DFT results

diamond cubic Si (space group Fd-3m), Mn at an interstitial site, charge 0, spin 3/2, about C3v symmetry, nucleus: Si with 4 Si at 2.36 to 2.42 Å and 1 Mn at 2.70 Å, 2.7 Å from the atom with the most spin, mean of 3 alike by DD-PBE0 on HSE06 geometries => N↑ − N↓ in the atom's Voronoi cell 0.001 electrons